First-principles data

The V$_{\mathrm{Ga}}$–Hf$_{\mathrm{In}}$ pair in InGaZnO$_4$ (space group No. 10) (ordered cation arrangement, at the In site with 6 O nearest neighbours, mean distance 2.19 Å, net magnetization 1 μB in charge state -1 and 0 μB in charge state -2) was studied in DD-r2SCAN (remark: such values missed their lab check), where its vertical emission energy for radiative electron capture at charge state -1 equals 0.58 eV, its vertical defect-to-conduction-band transition energy, initial charge -2 equals 3.17 eV, its E$_{em}$ for hole capture at q = -2 (vertical, if radiative) equals 0.91 eV and its E$_{abs}$ for hole photoemission to the valence band from q = -1 (vertical) equals 3.50 eV.
Within r²SCAN, an ordered alloy with Bi on 1 of 16 Mo sites in Mo (space group Im-3m) (neutral Mo15Bi cell of symmetry Pm-3m, in tension along [100], other stresses relaxed) is found to have a lateral strain normal to both the tensile axis and [010] at 1% elongation of -0.3 %, a lateral strain normal to both the tensile axis and [010] at 2.5% elongation of -0.7 %, a lateral strain normal to both the tensile axis and [010] at 5% elongation of -1.4 %, a lateral strain normal to both the tensile axis and [010] at 7.5% elongation of -2.2 %, a lateral strain normal to both the tensile axis and [010] at 10% elongation of -2.9 % and a lateral strain normal to both the tensile axis and [010] at 12.5% elongation of -3.8 %.
The Sn$_{\mathrm{Ga}}$–Fe$_{\mathrm{Ga}}$ pair in GaN (charge +1, spin 5/2, about Cs symmetry, nucleus: Ga with 4 N at 1.95 Å, 3.18 Å from the atom with the most spin) was studied in DD-PBE0 on HSE06 geometries (remark: the isotropic part lacks core polarization), where its isotropic hf interaction constant a of ⁶⁹Ga equals 5.31 MHz and its axial hyperfine coupling constant b of ⁶⁹Ga (with A∥ = a + 2b) equals 1.23 MHz.
a free-standing (011) film of 8 cation layers cut from polar orthorhombic (Pca21) Hf0.5Zr0.5O2 (polar axis c, Hf and Zr in alternate planes, bare) was studied in one-shot HSE06 on r2SCAN+rVV10 orbitals and geometries (remark: not checked against measurements), where its E$_{rel}$ of the parent crystal (reference: bulk monoclinic P21/c) equals 66.1 meV per cation.
Within r2SCAN+rVV10, HOAc on an otherwise adsorbate-free Re(0001) facet (intact molecule, surface coverage 0.95 nm^-2) (remark: at best metastable, as a reacted form is lower in r2SCAN+rVV10) is found to have a surface distortion energy of 0.09 eV, an energy cost of distorting the adsorbate from its free geometry to its adsorbed geometry of 0.14 eV, an interaction energy (E$_{int}$) of the distorted fragments, adsorbate and surface of -1.34 eV and an E$_{ads}$,nl (nonlocal dispersion part of the adsorption energy) of -0.31 eV.
ZnEt2 adsorbed on GaAs(100)-(2×2), ending in As-S pairs (intact molecule, surface coverage 0.78 nm^-2) was studied in r2SCAN+rVV10 (remark: not checked against measurements; at best metastable, as a reacted form is lower in r2SCAN+rVV10), where its electronic adsorption energy ΔE$_{ads}$, exothermic negative equals -0.85 eV.
Within ωB97M-V//r2SCAN+rVV10, the reaction Zr(OH)2* + F* + H2O(g) → Zr(OH)3* + HF(g) at the added Zr atom (originally bonded to 6 F) on β-ZrF$_4$(100) with one added ZrF$_4$ unit (surface area of 1.54 nm² per cell) (remark: not checked against measurements) is found to have a ΔE$_{uptake}$ of the ligand of 0.19 eV.
Ta-substituted cubic SrTiO$_3$ (Pm-3m) ([Ta] = 6.2×10²⁰ cm⁻³, 3.7% of Ti sites) (neutral dopants in a periodic supercell, undoped r2SCAN lattice parameters, without SOC) was studied in TASK on r2SCAN geometries (remark: not checked against measurements; forms that distort the whole host were lower), where its Fermi level relative to the conduction band minimum in the rigid-band model of the undoped host with the same number of electrons equals 0.102 eV and its density of states at E$_F$ with the host bands unperturbed and E$_F$ shifted to give the same electron concentration equals 1e+22 per eV per cm³.
C on La's site in hexagonal La2O3 (space group P-3m1) (net spin 1 μB at charge -2 and 2 μB at charge -3, in a metastable form at charge -3) was studied in HSE06 (remark: it has rearranged away from the named sites; one charge is never the lowest (negative U); the same atoms are lower as another defect), where its mass-weighted structural difference ΔQ = (Σ m$_i$ ΔR_i²)^½ between charge states -2 and -3 equals 3.35 amu^½ Å and its peak atomic displacement for the -2/-3 charge-state pair equals 0.27 Å.
Sc on Al's site next to Ti on Al's site in wurtzite AlN (space group P63mc) (in its lowest form at each charge) was studied in HSE06 (remark: not checked against measurements), where its ΔE^f (q = 0, hydrostatic, ΔV/V$_0$ = -1.5%) equals 230 meV, its ΔE^f (q = 0, hydrostatic, ΔV/V$_0$ = +1.5%) equals -224 meV, its E$_{form}$(ε$_{biax}$ = -2%) − E$_{form}$(ε$_{biax}$ = 0), (001) plane, q = 0 equals 649 meV, its E$_{form}$(ε$_{biax}$ = +2%) − E$_{form}$(ε$_{biax}$ = 0), (001) plane, q = 0 equals -677 meV, its formation energy at -1% strain under [100] uniaxial stress relative to the unstrained crystal, charge state 0, energetically most favourable orientation equals 108 meV and its formation energy at +1% strain under [100] uniaxial stress relative to the unstrained crystal, charge state 0, energetically most favourable orientation equals -135 meV.
An O atom (bonded to 2 In and 2 Zn; 3.03 Å from the defect) at an O vacancy holding two H (charge 0; as two H on metals; the missing O was bonded to 1 In and 3 Zn; nearest metals Zn at 1.8 Å, In at 1.8 Å, Zn at 2.2 Å, Zn at 2.7 Å and In at 3.2 Å) in amorphous In-Zn-O with In:Zn = 1:2 was studied in r²SCAN (remark: such values missed their lab check; a learned potential made the glass), where its C_Q(¹⁷O) equals 2.26 MHz and its EFG asymmetry parameter η equals 0.62.
Within r2SCAN+rVV10, a C atom (in C3NiO3; bonded to O and Ni) of the adsorbed product of the step Ni(CO)4 → Ni(CO)3* + CO* on W(110) (clean surface) (adsorbed at a surface density of 0.88 × 10¹⁴ per cm²) (remark: the product may have lower forms) is found to have a C–O bond length of 1.14 Å, a C–Ni bond length of 1.78 Å and a perpendicular height above the outermost heavy atom of the adsorbate-free substrate of 3.6 Å.